* Hf4CNS2 in P-3m1: DFT-r2SCAN rigidity modulus 112 GPa, Young's modulus E 279 GPa, Poisson ratio (ν) 0.25, density 11.4 g cm⁻³, bulk modulus (K) 185 GPa, universal anisotropy index A^U 0.18
* InZn2Ag3 in Pmmn, No. 59: DFT-r2SCAN wavelength of the reflectance dip 740 nm, dip reflectance 69 %
* Ca2Ni3IrSi4 in P-4m2: DFT-r2SCAN ωp 4.35 eV, r.m.s. Fermi speed 5.51 ×10⁵ m/s, resistivity–mean free path product (ρλ) 14.9 ×10⁻¹⁶ Ω m², lowest plasma frequency ωp 2.45 eV, largest principal plasma frequency 5.04 eV, ρ0λ along the best axis 11.0 ×10⁻¹⁶ Ω m²
* GaRa3N3 in P6_3/m, No. 176: r2SCAN+rVV10 Vzz(Ra) 44.6 ×10²¹ V/m², η of the EFG at Ra 0.06, Vzz(Ga) 19.1 ×10²¹ V/m², η of the EFG at Ga 0.00, magnitude of the Ga quadrupole coupling constant 78.9 MHz, highest-frequency Ga NQR line 39.4 MHz
* LiMoF4 in P21/c: r2SCAN+U hole effective mass at 17 degrees from the crystallographic a direction 8.2 m_0, b-axis hole effective mass 14 m_0, m* of holes at 17° from the normal to (001) 19 m_0
* AlPd6Ba2As in R-3m, No. 166: DFT-r2SCAN elastic constant C11 133 GPa, elastic constant C12 67.2 GPa, elastic constant C13 67.4 GPa, elastic constant C33 109 GPa, elastic constant C44 15.7 GPa, elastic constant C14 -8.6 GPa
* ZnRh2NiSc4 in R-3m, No. 166: DFT-r2SCAN Sc-3d N(EF) per eV per Sc atom 0.48, Ni-3d N(EF) per eV per Ni atom 0.52, Rh-4d N(EF) per eV per Rh atom 0.37, Zn-3d N(EF) per eV per Zn atom 0.009
* Ba2AgAu2 in Immm: DFT-r2SCAN dNN(Ag–Au) 3.00 Å, dNN(Ba–Au) 3.34 Å
* Ba2SmCu3O7 in Pmmm: DFT-r2SCAN interband part of Im ε(ω) at a photon energy of 3 eV 2.7, interband part of Im ε(ω) at a photon energy of 5 eV 1.9
* MgCm2IrO6 in P2_1/c, No. 14: DFT-r2SCAN dNN(Ir–O) 2.00 Å, dNN(Mg–O) 2.04 Å, closest curium–oxygen separation 2.33 Å
* Ag2Pd5Mg in I4/mmm, No. 139: DFT-r2SCAN interband part of Im ε(ω) at a photon energy of 0.5 eV 77, interband part of Im ε(ω) at a photon energy of 0.75 eV 51, interband part of Im ε(ω) at a photon energy of 1 eV 44, interband part of Im ε(ω) at a photon energy of 1.25 eV 33, interband part of Im ε(ω) at a photon energy of 1.5 eV 24, interband part of Im ε(ω) at a photon energy of 2 eV 16
* Ag4BaSb3 in P4/mmm, No. 123: r2SCAN+rVV10 Vzz(Ba) 0.06 ×10²¹ V/m², η of the EFG at Ba 0.00, magnitude of the Ba quadrupole coupling constant 0.367 MHz, highest-frequency Ba NQR line 0.183 MHz, Vzz(Ag) 1.75 ×10²¹ V/m², η of the EFG at Ag 0.39
* Sc8Ge3SiTe4 in R-3m, No. 166: DFT-r2SCAN rigidity modulus 44.8 GPa, Young's modulus E 111 GPa, Poisson ratio (ν) 0.24, density 4.97 g cm⁻³, bulk modulus (K) 71.8 GPa, universal anisotropy index A^U 0.50
* Ti2Rh3Pd3 in Pmmm: DFT-r2SCAN volume 14.3 Å³/atom
* CrHf6Te2 in P-62m, No. 189: DFT-r2SCAN 5p orbital population per Te atom (occupied states) 4.1, Te 5p-band center vs. EF (occupied states) -5.48 eV
* Ga4Au3IrCa2 in P-4m2, No. 115: DFT-r2SCAN electronic density of states N(EF) with SO coupling 0.32 per eV per atom